| formula | space group | case | method | surface energy γ [J/m²] |
|---|---|---|---|---|
| orthorhombic BaGe (010) surface | #63 | - | r2SCAN | 0.29 |
| zinc-blende CdS (110) surface | #216 | - | r2SCAN+rVV10 | 0.58 |
| CrRu3 | P63/mmc | (10-10) surface | r2SCAN | 2.69 |
| orthorhombic Sr29La2O32 (001) surface | #65 | - | r2SCAN | 0.63 |